Computed values

one Pd atom filling a single Ta vacancy 3.3 Å beneath the Si-terminated (10-12) facet of TaSi$_2$ | r²SCAN+rVV10 on rescaled rev-vdW-DF2 geometries (remark: the same calculation in rev-vdW-DF2 missed its lab check on pure metals) | E$_{sub}$ (Pd replacing Ta, solid Pd and Ta as references): 1.61 eV | E$_{seg}$ (vs. equivalent site 4.2 Å deep, negative when this site is preferred): -0.48 eV
Al-terminated NiAl(100) slab with Cu substituted at one Al site 5.7 Å below the surface | RPBE on rescaled rev-vdW-DF2 geometries (remark: the same calculation in rev-vdW-DF2 missed its lab check on pure metals; the clean slab may be magnetic) | E$_{sub}$ (Cu replacing Al, solid Cu and Al as references): 1.05 eV
In in place of one Ti atom 1.1 Å below the Si/Ti-terminated Ti5Si3(0001) surface | BEEF-vdW on rescaled rev-vdW-DF2 geometries (remark: the same calculation in rev-vdW-DF2 missed its lab check on pure metals) | substitution energy of In for Ti (In referenced to gas-phase InH$_3$ minus 3/2 H$_2$, Ti to solid Ti): 0.23 eV | E$_{seg}$ (vs. equivalent site 3.8 Å deep, negative when this site is preferred): -0.48 eV
one palladium atom incorporated substitutionally on the silicon sublattice of TiSi$_2$ (C54 phase) 2.8 Å below the Si/Ti-terminated (131) surface, crystal axes a, b, c in order of increasing length | BEEF-vdW on rescaled rev-vdW-DF2 geometries (remark: the same calculation in rev-vdW-DF2 missed its lab check on pure metals) | E$_{sub}$ (Pd replacing Si, solid Pd and Si as references): 0.84 eV | E$_{seg}$ (vs. equivalent site 4.6 Å deep, negative when this site is preferred): -0.43 eV
Sb substituting for one Ni atom at a depth of 5.0 Å in Ni/Si-terminated NiSi(010), axes chosen so that b < a < c | r²SCAN+rVV10 on rescaled rev-vdW-DF2 geometries (remark: the same calculation in rev-vdW-DF2 missed its lab check on pure metals) | formation energy of substitutional Sb on the Ni site relative to SbH$_3$(g) − 3/2 H$_2$(g) and ferromagnetic Ni(s): 3.45 eV
In_Ta in a-Cu$_{50}$Ta$_{50}$, mean across local environments, one per site | RPBE on r²SCAN geometries (remark: not checked against measurements; a learned potential made the glass; only 2 sites gave a value) | formation energy of the substitutional atom, bulk In and Ta references: 0.58 eV
Zr in place of one Si atom 3.8 Å below the Co/Si-terminated CoSi2(110) surface | BEEF-vdW on rescaled rev-vdW-DF2 geometries (remark: the same calculation in rev-vdW-DF2 missed its lab check on pure metals) | E$_{sub}$ (Zr replacing Si, solid Zr and Si as references): 0.45 eV
V substituting for W in amorphous W$_{64}$B$_{20}$N$_{16}$, mean across local environments, one per site | PBEsol on r²SCAN geometries (remark: not checked against measurements; a learned potential made the glass) | formation energy of the substitutional atom, bulk V and W references: -0.85 eV